Calculated properties

crystal  symmetry  theory  density of electronic states g(E) within roughly 0.2 eV on either side of the Fermi level [states/eV per atom]
C1 N2 V1 W2  C2  vdW-DF-C09  0.348